DFT results

Crystal & Symmetry & Case & Theory & Remark & Result \\
\hline
Sr$_{3}$MnO & Pm$\bar{3}$m & - & r2SCAN & - & net magnetic moment 0.98 μB per atom \\
Pt$_{4}$NiHg & P4/mmm & - & MGGAC & doubtful & spin polarisation near the Fermi level -29.20 % \\
KNiO$_{6}$I & P312 & - & LDA & - & volume 13.9 Å³ per atom \\
RbTlHg$_{2}$Sb$_{2}$ & P$\bar{3}$m1 & - & MACE-MPA-0+D3(BJ) (machine-learned potential) & - & lowest optical phonon at the zone centre (negative if imaginary) 20.10 cm⁻¹ \\
Fe$_{4}$CoNi$_{3}$ & P4mm & biaxially strained by +3% in the (100) plane & LAK & - & net magnetic moment 1.90 μB per atom \\
Cr$_{4}$BC & I422 & - & HSE06 & doubtful: it includes the strain energy of another functional's geometry & formation energy 0.56 eV per atom \\
TiSn$_{2}$S$_{2}$Te$_{2}$Se$_{2}$ & C2/m & under biaxial strain of -3% in the (100) plane, other dimensions fixed & r2SCAN+D3(BJ) & - & mean distance to the nearest neighbour 2.592 Å; shortest distance from Se to its first shell of neighbours 2.569 Å; longest distance from Se to its first shell of neighbours 2.678 Å \\
Nb$_{2}$Mn$_{3}$Pt & P6$_{3}$/mmc & - & r2SCAN & - & formation energy -0.11 eV per atom \\
ZnCN$_{2}$ & P6$_{3}$/mmc & - & G0W0+BSE & - & binding energy of the lowest direct exciton 0.465 eV; refractive index at 589 nm with excitons 2.075 \\
FePb & P6/mmm & - & LDA & - & formation energy 0.34 eV per atom \\
AuMnS$_{2}$ & P2/c & - & PET-OMat-S (machine-learned potential) & - & lowest optical phonon at the zone centre (negative if imaginary) 50.00 cm⁻¹ \\
Zn$_{2}$Cd$_{3}$S$_{3}$Se$_{2}$ & R3m & - & PET-OMat-S (machine-learned potential) & - & lowest optical phonon at the zone centre (negative if imaginary) 28.06 cm⁻¹ \\
HfTiTl4Al6 & I-42m & - & v2-sregTM & - & calculated band gap 0.00 eV \\
ZrAu$_{7}$ & Fm$\bar{3}$m & - & LAK & - & density of states within about 0.2 eV of the Fermi level 0.821 states/eV per atom \\
CsGeSbI$_{6}$ & P$\bar{3}$1m & - & PET-OMAD-S+D3(BJ) (machine-learned potential) & - & highest zone-centre vibration of the computed cell 184.5 cm⁻¹ \\
CoPd$_{5}$ & Cmmm & - & PET-OMat-S (machine-learned potential) & - & shear modulus (Hill average) 57.27 GPa; Young's modulus (Hill average) 153.0 GPa; Poisson's ratio (Hill average) 0.336; longitudinal speed of sound in a polycrystal 4.565 km/s; transverse speed of sound in a polycrystal 2.269 km/s; elastic Debye temperature 309.4 K \\
NbCo$_{4}$Ti$_{5}$ & P4/mmm & under 6 GPa pressure & PBEsol+DMFT & - & largest lasting moment of a d shell in the paramagnet 0.458 μB; largest instantaneous moment of a d shell 1.755 μB; mass enhancement of the quasiparticles 1.536 \\
Mg$_{3}$Cu$_{4}$Al & I4/mmm & - & SG4 & - & volume 14.5 Å³ per atom \\
YScCu$_{2}$O$_{4}$ & P$\bar{3}$m1 & biaxially strained by -2.4% in the (0001) plane & LDA+U & - & calculated band gap 2.83 eV \\
Ag$_{3}$In$_{2}$ & Fddd & - & TASK & - & density of states within about 0.2 eV of the Fermi level 0.267 states/eV per atom \\
MgCu$_{2}$F$_{6}$ & P$\bar{3}$1m & - & mTASK & - & net magnetic moment 0.22 μB per atom \\
Au$_{2}$Ge & Fm$\bar{3}$m & lattice fixed to that of Au$_{2}$Si & r2SCAN & - & density of states within about 0.2 eV of the Fermi level 0.346 states/eV per atom; mean Fermi velocity 11.86 10⁵ m/s; shear modulus (Hill average) 19.65 GPa; Young's modulus (Hill average) 56.69 GPa; elastic constant C11 187.5 GPa; elastic constant C12 152.6 GPa \\
LuZr8 & P6/mmm & - & r2SCAN & - & volume 23.5 Å³ per atom \\
ScCr$_{2}$Si$_{2}$ & I4/mmm & - & r2SCAN+SOC & not the ground state & density of states within about 0.2 eV of the Fermi level 0.726 states/eV per atom; largest spin moment on one atom 0.838 μB; largest orbital moment on one atom, in size 0.003 μB \\
GaAl3AsSb3 & P3m1 & - & PET-OMAD-S (machine-learned potential) & - & bulk modulus 53 GPa \\
V$_{3}$W$_{2}$Al & P4/mmm & - & HSE06 & - & formation energy -0.16 eV per atom \\
ordered InSb$_{0.5}$As$_{0.5}$ & P$\bar{6}$m2 & - & PBEsol & - & density of states within about 0.4 eV of the Fermi level 0.446 states/eV per atom \\
HgCN$_{2}$ & R$\bar{3}$m & - & B3PW91 & - & calculated band gap 2.08 eV \\
Ag2BaNb2O7 & I4/mmm & - & r2SCAN & - & calculated smallest direct gap 1.772 eV \\
C6H14O5 & C2 & at 3 GPa & r2SCAN+rVV10 & - & mean electron effective mass 2.73 electron masses \\
FeRu$_{7}$ & Fm$\bar{3}$m & - & PET-OMat-S (machine-learned potential) & - & bulk modulus 256 GPa \\
HfCuIn & P$\bar{6}$2m & biaxially strained by +0.5% in the (0001) plane & WC & - & density of states within about 0.2 eV of the Fermi level 0.351 states/eV per atom \\